DFT results

Compound, Space group, System, experiment, Theory, Calculated Eg [eV]
SrMg3SiN4, I4_1/a, at the r²SCAN equilibrium geometry, band gap = 3.9 eV, mBJ, 3.90
wulfenite (PbMoO4), I41/a, on the r2SCAN structure, -, "r2SCAN's gap plus its shift to 300 K, by r2SCAN's harmonic phonons, and in part a learned potential's expansion of a structure that it relaxed and DFT didn't", 2.49
K3Cr2P3S12, P21/c, on the r2SCAN+rVV10 structure, -, HSE, 3.12
CaSnSiO5, C2/c, -, -, PBE0, 6.10